Simulation summary

formula & symmetry & case & theory & remark & result \\
\hline
trigonal Nb4Ta8Si4C15P & #156 & - & GGA-PBEsol & - & DOS within ~0.4 eV of EF 0.389 states/eV per atom \\
tetragonal Ti3Se2 & #139 & substitutional phosphorus on the selenium site, 1 of 10 replaced & HSE06+D3(BJ) & - & DOS within ~0.4 eV of EF 0.403 states/eV per atom \\
triclinic Y6Si2SbTe3 & #2 & neutral yttrium-site vacancy (next to 3 Si and 3 Te), 36-atom host supercell & HSE06 & - & DOS within ~0.4 eV of EF 0.184 states/eV per atom \\
monoclinic Ni2CoFe4Mn & #10 & neutral antisite manganese on the cobalt sublattice, 32-atom host supercell & HSE06 & doubtful: the run may have ended in a false, metastable or unconverged electronic or spin state & DOS within ~0.4 eV of EF 0.420 states/eV per atom; spin polarisation of the electronic states near the Fermi level -48.79 %; total magnetic moment per cell 72.3 μ_B \\
tetragonal Mg2Ca6Ba & #123 & neutral calcium-site vacancy (site 3 of 3), 36-atom host supercell & HSE06 & - & DOS within ~0.4 eV of EF 0.939 states/eV per atom \\
orthorhombic ScSi & #62 & substitutional aluminum on the silicon site, 1 of 16 replaced & r²SCAN & - & DOS within ~0.4 eV of EF 0.491 states/eV per atom \\
SrZnSb2 & P4/nmm & neutral Sb vacancy (8-fold site), 32-atom cell & rev-vdW-DF2 & - & DOS within ~0.4 eV of EF 0.272 states/eV per atom \\
monoclinic TiZrSe4 & #10 & substitutional germanium on the selenium site (next to 2 Ti and 1 Zr), 1 of 16 replaced & HSE06+D3(BJ) & - & DOS within ~0.4 eV of EF 0.215 states/eV per atom \\
tetragonal Cd4Pt2Sr & #136 & neutral antisite strontium on the platinum sublattice, 28-atom host supercell & MS-PBEl & - & DOS within ~0.4 eV of EF 0.369 states/eV per atom \\
alpha-Al & - & substitutional tantalum, dopant: Ta, 3.7% & r2SCAN+SOC & - & DOS within ~0.4 eV of EF 0.405 states/eV per atom \\
tetragonal Ni2CoMoSi5 & #119 & - & AM05 & - & DOS within ~0.4 eV of EF 0.457 states/eV per atom \\
C15 NbCo2 & Fd-3m & Zr substituting for Co, 6.25% Zr & HSE06 & - & DOS within ~0.4 eV of EF 0.805 states/eV per atom \\
Sn3Ge2Si7 & Cm & Ga substituting for Ge (next to 4 Si), 1 in 6 & HISS & - & DOS within ~0.4 eV of EF 0.050 states/eV per atom \\
hexagonal Ga6Pd4Ca & #187 & - & GGA-PBEsol & - & DOS within ~0.4 eV of EF 0.359 states/eV per atom; VRH shear modulus G 24.39 GPa; E_Hill 68.23 GPa; elastic modulus C11 135.6 GPa; elastic modulus C12 96.31 GPa; elastic modulus C13 103.0 GPa \\
monoclinic Mo3NbAs6 & #8 & neutral boron in an interstitial position, 30-atom host supercell & r²SCAN & - & DOS within ~0.4 eV of EF 0.397 states/eV per atom \\
triclinic Mo2O2I7Cl & #1 & - & mTASK & - & DOS within ~0.4 eV of EF 0.355 states/eV per atom \\
tetragonal AlY2MgN & #123 & neutral antisite magnesium on the aluminum sublattice, 40-atom host supercell & r²SCAN & - & DOS within ~0.4 eV of EF 0.242 states/eV per atom \\
tetragonal Pt9Cr2Ti & #123 & substitutional vanadium on the chromium site, 1 of 8 replaced & GGA-PBEsol & - & DOS within ~0.4 eV of EF 0.848 states/eV per atom; spin polarisation of the electronic states near the Fermi level 52.15 %; total magnetic moment per cell 20.64 μ_B; largest atomic spin magnetic moment 2.930 μ_B \\
tetragonal Ga3InAg4La2 & #115 & - & HSE06 & - & DOS within ~0.4 eV of EF 0.475 states/eV per atom \\
cubic Sn2La6NO & #225 & - & LDA & - & DOS within ~0.4 eV of EF 0.690 states/eV per atom \\
hexagonal BiInMnZr6 & #174 & - & GGA-PBEsol & - & DOS within ~0.4 eV of EF 1.052 states/eV per atom; mixing energy relative to Zr6MnIn2 and Zr6MnBi2 in the P-62m structure 3.239 meV atom⁻¹ \\
tetragonal Ga2Zr2Hf & #127 & - & LDA & - & DOS within ~0.4 eV of EF 1.038 states/eV per atom \\
monoclinic In5Se6 & #12 & substitutional chlorine on the selenium site (site 2 of 2), dopant: Cl, 5.56% & HISS & - & DOS within ~0.4 eV of EF 0.154 states/eV per atom \\
TiRh3 & Pm-3m & - & HISS & - & DOS within ~0.4 eV of EF 0.533 states/eV per atom \\
tetragonal InPt2Pu2 & #127 & substitutional tin on the indium site, 1 of 6 replaced & PBEsol+SOC & not the ground state & DOS within ~0.4 eV of EF 2.243 states/eV per atom; total magnetic moment per cell 55.14 μ_B; largest atomic spin magnetic moment 4.521 μ_B; largest absolute orbital contribution to an atom's magnetic moment 2.618 μ_B \\
Ag6SnSb & P4/mmm & Pb substituting for Sn, 1 in 4 & rMS-RPBEl & doubtful & DOS within ~0.4 eV of EF 0.275 states/eV per atom \\
triclinic Ta2Hf5C7 & #2 & - & OFR2 & - & DOS within ~0.4 eV of EF 0.205 states/eV per atom \\
trigonal Zn8Zr3Hf & #156 & neutral zirconium-site vacancy (next to 1 Hf, 12 Zn and 3 Zr), 36-atom host supercell & optB88-vdW & - & DOS within ~0.4 eV of EF 0.860 states/eV per atom \\
rhombohedral In4Y3 & #148 & substitutional cadmium on the indium site (8-fold site), 1 of 16 replaced & HSE06 & - & DOS within ~0.4 eV of EF 0.502 states/eV per atom \\
Sr2Pt3Ga4Sn & P-4m2 & K substituting for Sr, 1 in 8 & HSE06 & - & DOS within ~0.4 eV of EF 0.389 states/eV per atom \\
hexagonal SnTa4C2As & #187 & substitutional zirconium on the tantalum site (site 1 of 2), 1 of 16 replaced & rev-vdW-DF2 & - & DOS within ~0.4 eV of EF 0.397 states/eV per atom \\
cubic InNaGe & #216 & substitutional mercury on the sodium site, 1 of 8 replaced & r²SCAN & - & DOS within ~0.4 eV of EF 0.148 states/eV per atom \\